Within LDA, Pb6Se5Te (010) in #12 (13.1 Å thin film) is found to have an E_vac − E_CBM of 3.89 eV.

A Br-on-Te substitution in In3Y10Te3 in #189 (1/6 substitution) was studied in r2SCAN, where its lattice parameter a equals 8.999 angstrom, its lattice constant c equals 6.429 angstrom, its average bond length at the dopant site (11 nearest neighbors) equals 3.397 angstrom and its relative variation of the volume per atom equals -0.204 %.

Within r2SCAN, Ir2EuSi2 (100) in #139 (4.1 Å thin film) is found to have an electronic density of states near the Fermi level (within about 0.2 eV) of 0.905 states/eV per atom, a spin polarisation of the electronic states near the Fermi level of 45.99 % and a largest on-site spin moment of 6.489 Bohr magnetons.

Within PBEsol, NiZrHf2 (110) in #123 (4.5 Å thin film) is found to have a workfunction of 4.05 eV.

Within r2SCAN, the (0001) surface of BiF3 in P-3c1 (7.2 Å film) is found to have an E_surf of 0.41 J m⁻².

Within GAM, PtRhLa2P2 in #187 is found to have an electronic density of states near the Fermi level (within about 0.2 eV) of 0.302 states/eV per atom.

NaHgPO4 in Cmcm was studied in B3LYP, where its computed widest DOS gap near the Fermi level EF equals 3.626 eV and its computed energy of the lowest unoccupied state relative to the highest occupied state equals 3.626 eV.

A Cd-on-vanadium substitution in zircon VLuO4 (1/6 substitution) was studied in PBEsol (remark: doubtful: the moment doesn't fit the electron count, so bands are partly filled on this k-mesh), where its total spin moment ms of the cell equals 1.667 Bohr magnetons and its largest on-site spin moment equals 0.285 Bohr magnetons.

Within r2SCAN+rVV10, NiLaO3 in #74 is found to have an electronic density of states near the Fermi level (within about 0.4 eV) of 0.112 states/eV per atom, a spin polarisation of the electronic states near the Fermi level of 92.02 % and a largest on-site spin moment of 1.008 Bohr magnetons.

Within r2SCAN, a neutral La vacancy (site 1 of 3) in Y3La5S8 in #166 (32 atoms per supercell) is found to have an avg. 1NN radial relaxation around the defect (+ outward, − inward) of -0.028 angstrom and a maximum host-atom displacement of 0.028 angstrom.

RuV3 (001) in #63 (4.2 Å thin film) was studied in PBEsol, where its electronic density of states near the Fermi level (within about 0.2 eV) equals 1.456 states/eV per atom.

A neutral Co vacancy in Al3Co2Nb in #123 (24 atoms per supercell) was studied in r2SCAN, where its electronic density of states near the Fermi level (within about 0.4 eV) equals 0.482 states/eV per atom.